DFT results

Q: What does r2SCAN ΔSCF on r2SCAN+rVV10 geometries give for a surface Ga atom (bonded to 3 O, and to O of the adsorbate; 2.0 Å below the adsorbate-free surface's top heavy atom) beside intact adsorbed hexafluoroacetylacetone (enol) on bare a-InGaZnO$_{4}$ (adsorbed at an areal density of 0.86/nm²) (remark: its lab check passed, but had no case like this; one small patch, and a learned potential made the glass; its calibration, in a metal, may not carry over; at best metastable, as a reacted form is lower; a bond of the surface opens)?
A: The Ga 2p3/2 BE (vs. E$_{vac}$ of the adsorbate-free surface, one-point calibration to experiment) is 1123.68 eV.

Q: What does HSE06 ΔSCF on r2SCAN+rVV10 geometries give for a surface Ga atom (bonded to 4 N, and to Hf of the adsorbate; 1.2 Å below the adsorbate-free surface's top heavy atom) beside the adsorbed product of the step HfCl4 → HfCl3* + Cl* on pristine GaN(10-10) (adsorbed at an areal density of 1.01/nm²) (remark: its lab check passed, but had no case like this; its calibration, in a metal, may not carry over; the product may have lower forms)?
A: The Ga 2p3/2 BE (vs. E$_{vac}$ of the adsorbate-free surface, one-point calibration to experiment) is 1122.04 eV.